Simulation summary

C-for-Si substitution at the B20 CoSi(001)‖TaN(0001) (WC type, Ta-terminated) coincidence interface, one solute atom per 1.54 nm², matched at 8:21 surface cells, rotated by 0°, TaN strained by -0.5% and -1.5%
functional: r2SCAN
remark: this method missed its lab check; an idealized interface, with no sites tried inside the TaN; r2SCAN probably overstates its magnetism; may not be fully relaxed; the host has moments that may be an artifact; the interface was relaxed in a higher electronic state; the conductor would break within itself first
change in ideal work of separation per segregant atom, Rice-Wang thermodynamic model, segregant on the TaN fracture surface (negative if embrittling): 0.64 eV
W_sep(segregated) − W_sep(clean) per unit area, solute on the TaN fracture surface: 0.07 J/m2

interstitial B at the coincidence interface of tetragonal MoSi2(110) with N-terminated WC-type TaN(0001), one solute atom per 0.71 nm², matched at 4:9 surface cells, rotated by 0.1°, TaN strained by 2.8% and 2.5%
functional: PBEsol
remark: the same calculation in r2SCAN missed its lab check; an idealized interface, with no sites tried inside the TaN; the fracture surfaces are metastable
change in ideal work of separation per segregant atom, Rice-Wang thermodynamic model, segregant on the TaN fracture surface (negative if embrittling): -0.42 eV

C at the coincidence interface of Rh(111) with β-Si3N4(0001), one solute atom per 1.56 nm², matched at 25:3 surface cells, rotated by 30°, Si3N4 strained by 2% and 2%
functional: PBEsol
remark: the same calculation in r2SCAN missed its lab check; an idealized interface, with no sites tried inside the Si3N4; the fracture surfaces are metastable; includes a transfer of charge that parted faces wouldn't have
change in ideal work of separation per segregant atom, Rice-Wang thermodynamic model, segregant on the Si3N4 fracture surface (negative if embrittling): 1.35 eV

interstitial N at the coincidence interface of tetragonal MoSi2(110) with TiN(001), one solute atom per 1.06 nm², matched at 6:12 surface cells, rotated by 1.7°, TiN strained by 2.7% and -3.8%
functional: r2SCAN
remark: this method missed its lab check; an idealized interface, with no sites tried inside the TiN
change in ideal work of separation per segregant atom, Rice-Wang thermodynamic model, segregant on the MoSi2 fracture surface (negative if embrittling): -0.66 eV
W_sep(segregated) − W_sep(clean) per unit area, solute on the MoSi2 fracture surface: -0.10 J/m2